Computed values

Crystal & Symmetry & Functional & Remark & Result & measured \\
\hline
Cs$_{3}$Bi & Fm$\bar{3}$m & HSE06 & - & heat of formation -0.4 eV atom⁻¹ & - \\
PrLu$_{3}$O$_{6}$ & P2$_{1}$/m & PBE & 4f moments left out & total magnetic moment per atom 0.0 Bohr magnetons per atom & - \\
BeMoF$_{6}$ & R$\bar{3}$ & r²SCAN+U & - & volume per atom 11 A^3/atom & - \\
Mn2CuBe6 & P-3m1 & r2SCAN & - & calculated density 4.50 g/cm^3; E$_{hull}$ (compound itself excluded from the hull) 34 meV/atom; cohesive energy per atom 3.85 eV atom⁻¹; DOS(E$_{F}$) 0.29 per eV per atom & - \\
Gd$_{3}$InO$_{6}$ & C2/m & r2SCAN & - & largest site-resolved magnetic moment 6.84 Bohr magnetons; magnetization 0.00 T; energetic preference for ferromagnetism over the lowest-lying alternative ordering -3 meV per magnetic atom & - \\
tetragonal spinel CdV$_{2}$O$_{4}$ & - & PBE & - & heat of formation -1.9 eV atom⁻¹ & - \\
Ba3Mg2(CO3)4(C2O4) & C2 & PBE0 & - & volume per atom 13 A^3/atom & - \\
Ba$_{2}$WMoO$_{6}$ & I4/mmm & r²SCAN+U & - & bulk elastic modulus 168 GPa & - \\
hollandite-type MnO$_{2}$ & - & r2SCAN & - & calculated density 4.32 g/cm^3; E$_{hull}$ (compound itself excluded from the hull) 15 meV/atom; cohesive energy per atom 4.96 eV atom⁻¹ & density 4.21 g/cm³ (α); MnO2 (phase not stated): cohesive energy 1299.1 kJ/mol (298 K) \\
CsNa$_{2}$BO$_{3}$ & Pmmn & r2SCAN & - & calculated density 3.93 g/cm^3; E$_{hull}$ (compound itself excluded from the hull) -16 meV/atom; cohesive energy per atom 4.63 eV atom⁻¹ & - \\
BeB$_{2}$C$_{2}$ & P6$_{3}$/mmc & r2SCAN & - & total magnetic moment per atom 0.0 Bohr magnetons per atom & - \\
BaCuVS$_{4}$ & I$\bar{4}$ & PBE & - & total magnetic moment per atom 0.0 Bohr magnetons per atom & - \\